First-principles data

## hexamethyldisiloxane adsorbed on α-cristobalite SiO2(101) with 4.9 single silanols per nm², molecular adsorption, coverage 0.61 nm⁻²
RPBE-D3//r2SCAN+rVV10 results
remark: the same calculation in r2SCAN+rVV10 missed its lab check
adsorption energy (negative if bound): -0.80 eV

## gaseous GeMe3Br, name: bromotrimethylgermane
ωB97M-V//ωB97X-D3(BJ) results
change in the cation's energy on relaxing from the neutral's geometry: -0.37 eV

## amorphous In-Ga-Zn oxide (In:Ga:Zn = 1:2:1), O atom (bonded to 1 In and 2 Ga; 3.67 Å from the defect) at an O vacancy (charge +2; the missing O was bonded to 1 Ga and 3 Zn; nearest metals Zn at 2.2 Å, Zn at 2.4 Å, Ga at 2.7 Å, Zn at 2.9 Å and In at 3.5 Å)
HSE06 on r2SCAN geometries results
remark: such values missed their lab check; a learned potential made the glass
quadrupole coupling C_Q of ¹⁷O: 6.22 MHz

## anatase TiO2 with 1 Sn for Ti in 8 formula units, (001) film at +2% biaxial strain, space group P2, the ideal anatase cell's axes a ≤ b
DFT (PBEsol) results
remark: the same calculation in r2SCAN+rVV10 missed its lab check; functionals disagree on whether it's polar; the cell is polar, so this may be a frozen ferroelectric's response; r2SCAN+rVV10 missed a lab check of how strain shifts anatase's soft mode
soft-mode frequency along a: 86 cm-1
soft-mode frequency along b: 86 cm-1
soft-mode frequency along c: 296 cm-1
soft-mode share of the ionic permittivity along a: 0.21
soft-mode share of the ionic permittivity along b: 0.21
soft-mode share of the ionic permittivity along c: 0.17

## HfSiO4 (No. 141), fluorine substituting for oxygen (FO), optimal growth conditions for doping, F at -4.45 eV and O at -4.53 eV on a chemical-potential scale where the pure elements are 0
r2SCAN with HSE06 band edges results
remark: not checked against measurements
formation energy with Fermi level at valence band top (charge +1): -3.27 eV
formation energy with Fermi level at valence band top (charge -1): 7.54 eV
formation energy with Fermi level in mid gap: 0.35 eV

## hexagonal GaN, iron–vacancy defect pair (FeGa–VN), charge +1, spin 5/2, about Cs symmetry, nucleus: Ga with 4 N at 1.94 to 1.96 Å, 3.19 Å from the atom with the most spin, mean of 2 alike
r2SCAN on HSE06 geometries results
remark: the isotropic part lacks core polarization; in a test radical the isotropic part was over 25% off the all-electron value
isotropic ⁶⁹Ga hyperfine coupling a: 8.83 MHz
axial ⁶⁹Ga hyperfine coupling b (A∥ = a + 2b): 1.31 MHz

## gas-phase reaction TaF5(AsH3) → TaF5 + AsH3
ωB97M(2)//PBE0-D3(BJ) results
remark: not checked against measurements
bond dissociation enthalpy at 298 K: 48.0 kJ/mol

## Si(100)-(2×1):H with one H per dimer atom, reaction GeCl4 → GeCl3* + Cl* (opening one of the surface's Si-Si bonds), 1.18 nm² surface unit cell
optB88-vdW//r2SCAN+rVV10 results
remark: r2SCAN+rVV10 missed its lab check on barriers; from a constrained structure, not a true saddle
activation barrier (from the adsorbed state): 1.43 eV
transition-state energy (relative to the separated reactants): 0.98 eV

## interstitial K atom in a-SiC:H with 42% H, net charge +1, Fermi energy at midgap, cell average over ground-state sites
HSE06 on r2SCAN geometries results
remark: not checked against measurements; the glass is a bond-switching model; the glass settled further in some cells
solution energy (against a free K atom): -1.12 eV

## a shorted capacitor of polar (Pca21) Hf0.5Zr0.5O2 (111) between Ru(0001) electrodes, 6 cation planes thick, ordered alloy, hcp Ru strained to fit the film, abrupt single-domain model, polarization counted from cubic fluorite, with Nb in place of all the outermost cations and 1/2 O added for each outermost cation at its top interface, polarized toward the top interface
LDA on r2SCAN+rVV10 geometries results
remark: the same calculation in HSE06 missed its lab check; the film became distorted at an interface
electron barrier (interface that the polarization points away from): 1.60 eV
electron barrier (interface that the polarization points toward): 1.48 eV
hole barrier (interface that the polarization points away from): 2.44 eV
hole barrier (interface that the polarization points toward): 2.55 eV

## reduced-density amorphous InGaZnO4 (ρ = 5.53 g cm⁻³), O atom (bonded to 3 In and 1 Ga; 3.08 Å from the defect) at interstitial H (charge -1; as a hydroxyl; nearest metals Zn at 2.4 Å, Zn at 2.4 Å, Ga at 2.5 Å, In at 2.9 Å and Ga at 2.9 Å)
r2SCAN meta-GGA results
remark: not checked against measurements; a learned potential made the glass; metals trap two of the electrons, and in HSE06 such forms are almost never as stable as charge +1; includes a lasting rearrangement of the glass; without the cell's charged background, about 0.2 eV higher per unit of positive charge; with the core hole its sign may differ
initial-state O 1s binding-energy shift (relative to its element's mean in the defect-free film): 0.30 eV
initial-state O 1s binding-energy shift (relative to the same atom without the defect): 0.06 eV

## NiSi2, (113) surface, fluorite structure, unreconstructed, terrace ending in a whole Si-Ni-Si layer, vicinal to (111), third lowest-energy edge termination in PBEsol at midway chemical potentials, whose least coordinated atom is Ni with 4 neighbours, with 1 fewer Si atom per period than the crystal and its terraces would have
LDA on rescaled PBEsol geometries results
remark: not checked against measurements
surface energy (chemical potentials midway between the pure elements' limits): 1.87 J/m2

## gas-phase dissociative electron attachment e⁻ + SiCl3(NMe2) → SiCl2(NMe2)⁻ + Cl
PBE0-D3(BJ)//ωB97X-D3(BJ) results
remark: not checked against measurements
thermochemical threshold energy at 0 K: 2.47 eV

## the reaction MoO(NH3)Cl4* → MoO(HCl)(NH2)Cl3* on Mo/N-terminated β-Mo2N(001)
harmonic transition-state theory on RPBE//rev-vdW-DF2 results
log10 of the forward rate constant in s⁻¹ (200 °C): -11.6
log10 of the forward rate constant in s⁻¹ (300 °C): -7.6
log10 of the forward rate constant in s⁻¹ (400 °C): -4.7

## CuAu-ordered GaAlAs2 (P-4m2), Zr on Al's site, an ordered alloy
DD-RSH-CAM results
remark: less sure for a partly filled d or f shell; this method missed its lab check
transition level above valence band (+1/0): 1.28 eV
transition level below conduction band (+1/0): 0.76 eV

## free-standing (101) slab of tetragonal (P42/nmc) ZrO2 with 6 cation layers, indexed on a 3.6 × 3.6 × 5.2 Å cell, bare, doped with 1 Si for Zr per 45 Å² cell, dopants in the second cation layer
one-shot HSE06 on r2SCAN+rVV10 orbitals and geometries results
remark: not checked against measurements; the k-mesh can miss a band edge
ionisation energy (face near the dopants): 8.01 eV
ionisation energy (far face): 7.89 eV
electron affinity (face near the dopants): 2.50 eV
electron affinity (far face): 2.38 eV
calculated band gap (counting any surface states): 5.51 eV

## gas-phase ion-pair formation e⁻ + MoCp(allyl)(CO) → MoCp(allyl)⁻ + CO⁺ + e⁻
B2GP-PLYP-D3(BJ)//ωB97X-D3(BJ) results
remark: not checked against measurements; a ground state's spin is unsure
thermochemical threshold energy at 0 K: 15.30 eV

## ZrCp(NMe2)3 adsorbed on Ru(0001), with a full layer of H in fcc hollows, coverage 0.99 per nm², reacted: ZrC11H24N3 (with H from the surface, unbound)
r2SCAN+rVV10 results
remark: not checked against measurements; other products may be lower
reactive adsorption energy from the gas (negative if exothermic): -1.54 eV

## O vacancy with added F near the interface of amorphous Al2O3 on β-Ga2O3(-201), 1.1 Å into the a-Al2O3 from interface 1
HISS results
remark: one site in one model; not checked against measurements
binding energy (positive if bound) relative to a free F atom (charge +1 before and after): 7.42 eV
binding energy (positive if bound) relative to a free F atom (Fermi level at the CBM of β-Ga2O3): 6.19 eV

## Hf5Si4 (No. 92)
rev-vdW-DF2 results
remark: not checked against measurements
harmonic free energy of formation at 200 °C: -0.773 eV/atom
harmonic free energy of formation at 300 °C: -0.769 eV/atom
harmonic free energy of formation at 400 °C: -0.766 eV/atom

## OH-terminated amorphous HfO2 (6.7 OH nm⁻²), reaction [C2H3O2]* + Ru(tmm)(CO)3 → [C2H3O2]Ru(tmm)(CO)2* + CO (Ru(tmm)(CO)3 = tricarbonyl(trimethylenemethane)ruthenium) at a full inhibitor layer of acetic acid (bound by AcOH + OH* → C2H3O2* + H2O; 6.7 per nm²), less one molecule per cell,, supercell area 1.19 nm², p_gas = 10 Pa
transition-state theory on r2SCAN+rVV10 results
remark: not checked against measurements; one patch of a glass that a learned potential made; with estimated vibrations
Arrhenius activation energy of desorption of the gaseous product (250 °C): 0.15 eV
log10 of the prefactor of desorption of the gaseous product in s⁻¹ (250 °C): 13.9
log10 of the rate constant of desorption of the gaseous product in s⁻¹ (250 °C): 12.4

## Cu3Ti-type SnCu3, upper face (001), I along [100], single grain, diffuse surfaces (p = 0), lattice parameters with a less than b
r2SCAN + a Boltzmann size-effect model results
remark: not checked against measurements; its bulk resistivity comes from a calculation that missed its lab check
square-wire resistivity at 295 K (5 nm wide): 22.9 μΩ cm
square-wire resistivity at 295 K (10 nm wide): 14.1 μΩ cm
square-wire resistivity at 295 K (20 nm wide): 9.59 μΩ cm

## the reaction CH3CH(CH3)NH* → CH3CH(CH3)N* + H* on Ni/Si-terminated NiSi(111)
r2SCAN+rVV10//rev-vdW-DF2 results
remark: the same calculation in rev-vdW-DF2 missed its lab check
activation barrier from the adsorbed reactant: 0.77 eV

## Hf-doped SrTiO3 perovskite (1 Hf replacing Ti per 4 f.u.), (001) thin film with in-plane lattice fixed to that of SrMoO3, P1 symmetry, pseudocubic notation with a ≤ b
DFT-LDA results
remark: not checked against measurements; for one orientation of the dopants; the cell is polar, so this may be a frozen ferroelectric's response; omits the quantum motion that keeps real SrTiO3 non-polar; includes local shifts around the defects
ionic polarization from formal charges: 13.5 μC/cm²

## amorphous Al2O3 with 7.2 F atoms/nm², surface Al atom (bonded to F and 3 O; 1.6 Å below the adsorbate-free surface's top heavy atom) beside intact adsorbed ClF3, adsorbate coverage of 0.90 per nm²
PBEsol ΔSCF on r2SCAN+rVV10 geometries results
remark: its lab check passed, but had no case like this; one small patch, and a learned potential made the glass; the surface is metastable, as it has a lower form; partly dissociated, with a bond stretched by over 18%; its calibration, in a metal, may not carry over; a bond of the surface opens
core-level Al 2p3/2 binding energy (from the vacuum level of the adsorbate-free surface, calibrated to one measured line): 80.82 eV

## clean (111) surface of copper, reaction [C4H9O3P]H* + RuO4 → [C4H9O3P]RuO3(OH)* at a full inhibitor layer of butylphosphonic acid (bound by BuPO3H2 → PC4H10O3* + ½ H2; 5.4 per nm²), less one molecule per cell,, 1.48 nm² surface unit cell
rev-vdW-DF2//r2SCAN+rVV10 results
remark: not checked against measurements; its electronic state is in doubt; the reference layer relaxed to a lower form; the top may be a constrained point on the way into the layer
transition-state energy (relative to the separated reactants): 0.22 eV

## surface reaction CH2C_ads → CH2_ads + C_ads at the Si-terminated (111) surface of CoSi2
harmonic transition-state theory on rev-vdW-DF2 results
remark: this method missed its lab check on barriers; the surface itself rearranges
log10 of the forward rate constant in s⁻¹ (200 °C): -2.5
log10 of the forward rate constant in s⁻¹ (300 °C): 0.0
log10 of the forward rate constant in s⁻¹ (400 °C): 1.8
log10 of the backward rate constant in s⁻¹ (300 °C, per site at unit coverages): 7.6

## 4L WSe2 (AbA/BcB/CbC/BcB), stacking listed bottom to top, anions in uppercase
optB86b-vdW results
remark: not checked against measurements
lattice constant (fixed at the lone layer's): 3.297 Å
interlayer binding energy (per interface): 25.20 meV/Å²
electrostatic potential step (vacuum above minus below): -50.6 mV
out-of-plane 2D polarization (positive upward): -0.448 pC/m

## zincblende SiGe, palladium substituting for silicon (PdSi), chemically ordered alloy, most stable configuration at every charge state
r2SCAN meta-GGA results
remark: not checked against measurements
lowest principal value of the elastic dipole (positive if it expands the crystal) (charge +1, Fermi level at the valence band top): -2.4 eV
middle principal value of the elastic dipole (positive if it expands the crystal) (charge +1, Fermi level at the valence band top): -1.4 eV
highest principal value of the elastic dipole (positive if it expands the crystal) (charge +1, Fermi level at the valence band top): 6.4 eV

## TiN (No. 225), fluorine in an interstitial position (F_i), in equilibrium with F2 at 1 bar, compound phases excluded
r2SCAN meta-GGA results
remark: not checked against measurements
log10 of the solubility in F atoms per host atom (100 °C): -36.9
log10 of the solubility in F atoms per host atom (400 °C): -22.7
log10 of the solubility in F atoms per host atom (800 °C): -16.0

## gas-phase DEA reaction AsFCl + e⁻ → AsCl + F⁻
ωB97M-V//ωB97X-D3(BJ) results
remark: not checked against measurements
thermochemical threshold energy at 0 K: 1.05 eV

## (001) surface of SnF4, ligand transfer F* + SiCl4 → Cl* + SiFCl3, which hands Cl to a top Sn atom (originally bonded to 6 F), surface unit cell of 1.65 nm²
rev-vdW-DF2//r2SCAN+rVV10 results
remark: not checked against measurements
adsorption energy before reaction (negative if bound): -0.23 eV
reaction energy (from the separated reactants to the separated products): -0.81 eV
reaction energy (from the separated reactants to the adsorbed products, before desorption): -1.11 eV
desorption energy of the gaseous product: 0.30 eV